Calculated properties

Formula & Space group & Functional & Magnetic moment at the Np site [μ_B] \\
\hline
trigonal Cl$_6$KNaNp & P$\bar{3}$1c & r²SCAN+U & 2.88 \\